DFT results

DFT (r2SCAN) run on AuIn (space group P63/mmc, No. 194) finished: ΔHf = -0.3 eV atom⁻¹; vs experiment: AuIn (phase not stated): formation enthalpy = -10.8 kcal/mol (298.15 K)